Within G0W0 with spin-orbit coupling, CaGa2SbH2 (P1) is found to have a calculated band gap of 1.12 eV.